A neutral native O interstitial in ScLaGe$_2$O$_7$ [No. 5] (relative to the pure elements, supercell of 33 atoms) was studied in DFT-PBEsol, where its formation energy E$_f$ equals 1.2 eV.

A neutral Ga monovacancy in GaInSSe [No. 12] (relative to the pure elements, supercell of 24 atoms) was studied in r²SCAN+D3(BJ), where its formation energy E$_f$ equals 3.2 eV.

Within DFT (r2SCAN), a neutral O interstitial in V$_2$Ta$_4$C$_3$ [No. 156] (relative to the pure elements, supercell of 36 atoms) is found to have a formation energy E$_f$ of -2.4 eV.

Within DFT (r2SCAN), RhLaSr$_2$ [No. 160] is found to have a DOS within ~0.2 eV of E$_F$ of 0.706 states/eV per atom and a mean Fermi speed of 2.734 10⁵ m/s.

Within DFT-PBEsol, LuSrF$_5$ [No. 15] is found to have a mean atomic volume of 13 Å³ per atom.

The (001) surface of KAuS3 [C2/c] (3.4 Å film) was studied in AM05, where its ionization energy equals 4.7 eV.

Al$_8$Au$_{15}$PtHf$_8$ [No. 216] was studied in r²SCAN-L (remark: doubtful), where its DOS within ~0.4 eV of E$_F$ equals 0.272 states/eV per atom.

Within DFT (r2SCAN), SnCoLa$_5$ [No. 123] is found to have an a-axis lattice constant of 4.996 angstrom and a c lattice constant of 8.289 angstrom.

Within r²SCAN+rVV10, a neutral native Se interstitial in Y$_5$SiSe$_5$ [No. 2] (relative to the pure elements, supercell of 33 atoms) (remark: doubtful: it includes the strain energy of another functional's geometry) is found to have a formation energy E$_f$ of 0.5 eV.

Within DFT (r2SCAN), Zn$_2$AuLaGe [No. 107] is found to have a DOS within ~0.4 eV of E$_F$ of 0.362 states/eV per atom.

Within DFT-PBEsol, Cu$_3$MnTi$_8$ [No. 123] is found to have a DOS within ~0.4 eV of E$_F$ of 0.992 states/eV per atom.

Within DFT-PBEsol, a (110)-oriented surface of Cu$_5$Ag [No. 123] (film 5.6 angstroms in thickness) is found to have an E$_{vac}$ − E$_F$ of 4.7 eV.

A neutral native Pd interstitial in Pd$_4$Sr$_3$Sb$_4$ [No. 71] (relative to the pure elements, supercell of 33 atoms) was studied in TM (remark: doubtful: it includes the strain energy of another functional's geometry), where its formation energy E$_f$ equals 0.1 eV.

Within TASK, a neutral Li vacancy in NaLiSiH6 [P312] (72-atom cell) is found to have a theoretical widest DOS gap near the Fermi level E$_F$ of 4.361 eV and a theoretical energy gap between occupied and unoccupied states of 0.000 eV.

Within rev-vdW-DF2+U+SOC, HoTl3 [Pm-3m] is found to have a net magnetization of 1.0 μB/atom.

Within MEAM (force field), a (001)-oriented surface of AlPd$_2$ [No. 62] (film 3.9 angstroms in thickness) is found to have a γ$_{surf}$ of 1.6 J m-2.

HfZrNi4Cu6 [Immm] was studied in DFT-PBEsol, where its DOS within ~0.4 eV of E$_F$ equals 0.588 states/eV per atom and its energy relative to the composition-weighted average of ZrNi$_2$Cu$_3$ and HfNi$_2$Cu$_3$ in their P6/mmm forms equals -0.047 meV atom⁻¹.

The (110) surface of Ti5Se4 [I4/m] (13.6 Å film) was studied in DFT-PBEsol, where its E$_{vac}$ − E$_F$ equals 3.6 eV.

PdCuBr6 [C2/m] was studied in HSE12, where its net magnetization equals 0.1 μB/atom.

A (101)-oriented surface of ScBaAs [No. 129] (film 7.9 angstroms in thickness) was studied in DFT (r2SCAN), where its average nearest-neighbor distance equals 2.893 angstrom, its film thickness t from the outermost nuclear positions equals 6.674 angstrom and its minimum distance between any two atoms equals 2.650 angstrom.

The (311) surface of L12 CrPt3 [Pm-3m] (5.8 Å film) was studied in DFT (r2SCAN), where its DOS within ~0.2 eV of E$_F$ equals 0.915 states/eV per atom, its spin polarization near E$_F$ equals 35.96 % and its maximum local spin moment equals 3.461 Bohr magnetons.

A (010)-oriented surface of HgAg$_2$SiSe$_3$Te [No. 8] (film 16.7 angstroms in thickness) was studied in mBEEF, where its conduction band minimum below the vacuum level equals 4.9 eV.

The (0001) surface of Pt2NiCu9 [P-3m1] (18.8 Å film) was studied in EV93, where its DOS within ~0.2 eV of E$_F$ equals 0.459 states/eV per atom.

Within hybrid DFT (HSE06), a neutral La interstitial in LaAgCuGe2 [I-4m2] (25-atom cell) is found to have a DOS within ~0.4 eV of E$_F$ of 0.241 states/eV per atom.

Within hybrid DFT (HSE06), the (100) surface of SrIr2SnSb [P4/nmm] (4.4 Å film) (remark: doubtful: it includes the strain energy of another functional's geometry) is found to have a γ$_{surf}$ of 0.9 J m-2.

Within DFT (r2SCAN), a (001)-oriented surface of sodium copper trifluoride [No. 62] (film 8.1 angstroms in thickness) is found to have a conduction band minimum below the vacuum level of 5.4 eV.

A neutral O interstitial in Al$_4$CuRu$_3$ [No. 123] (32-atom simulation cell) was studied in hybrid DFT (HSE06), where its DOS within ~0.4 eV of E$_F$ equals 0.258 states/eV per atom.

Within rev-vdW-DF2, a Bi atom occupying a Nb lattice site (site 1 of 2) in Nb$_4$Ta$_3$N$_7$ [No. 139] (25% Bi substitution) is found to have a DOS within ~0.4 eV of E$_F$ of 0.411 states/eV per atom.

Hg$_6$Te$_5$Se [No. 6] was studied in DFT (LDA) (remark: doubtful: it includes the strain energy of another functional's geometry), where its formation energy equals -0.1 eV/atom.

Within DFT-PBEsol, a slab cut parallel to the (001) plane of Al$_2$NiPd$_6$ (t$_{film}$ ≈ 12 Å, surface ∥ parent {110}_tet, Ga replacing the outermost Al) is found to have an average nearest-neighbor distance of 2.525 angstrom, a thickness t measured between outermost atomic centres of 10.01 angstrom and a substituent–host NN distance in the slab of 2.531 angstrom.

The (110) surface of Ba3MgAg2 [P4/mmm] (8.6 Å film) was studied in DFT-PBEsol (remark: doubtful), where its DOS within ~0.2 eV of E$_F$ equals 1.071 states/eV per atom.

Within DFT (r2SCAN), a neutral Al vacancy (site 4 of 4) in In2Al4AsSb5 [P1] (24-atom cell) is found to have an average outward movement of the atoms coordinating the defect site of -0.291 angstrom and a largest host-atom relaxation distance of 0.336 angstrom.